Computed values

Ti$_{7}$V(CO$_{3}$)$_{16}$(1$\bar{1}$0) surface (#2) was studied in DFT-r2SCAN (remark: may be polar), where its surface formation energy equals 0.6 J m⁻².
The (001) surface of Zr2Ag (I4/mmm) was studied in r²SCAN+rVV10, where its surface formation energy equals 1.6 J m⁻².
Within r²SCAN+rVV10, NbMo$_{2}$Ga$_{2}$(211) surface (#127) is found to have a surface formation energy of 2.3 J m⁻².
The (20-1) surface of Ba4MgSn11O16 (Pm) was studied in DFT-r2SCAN, where its surface formation energy equals 0.4 J m⁻².
Y$_{7}$Ru$_{2}$Te$_{2}$(011) surface (#44) was studied in DFT-r2SCAN, where its surface formation energy equals 0.7 J m⁻².
Within DFT-r2SCAN, the (311) surface of TiVIr2 (Cmcm) is found to have a surface formation energy of 2.9 J m⁻².
Pd$_{3}$Te$_{8}$(21$\bar{3}$1) surface (#148) was studied in r²SCAN+rVV10, where its surface formation energy equals 0.6 J m⁻².
ZrPdSn(201) surface (#62) was studied in DFT-r2SCAN, where its surface formation energy equals 1.6 J m⁻².
Fe$_{3}$Ir$_{8}$(001) surface (#12) was studied in DFT-r2SCAN, where its surface formation energy equals 2.6 J m⁻².
LiMgAlSe$_{3}$(111) surface (#8) was studied in DFT-r2SCAN, where its surface formation energy equals 0.5 J m⁻².
Y$_{2}$Zr$_{3}$Si$_{4}$(100) surface (#92) was studied in r²SCAN+rVV10, where its surface formation energy equals 2.0 J m⁻².
Within DFT-r2SCAN, Sc$_{5}$GeTe$_{4}$(110) surface (#87) is found to have a surface formation energy of 0.5 J m⁻².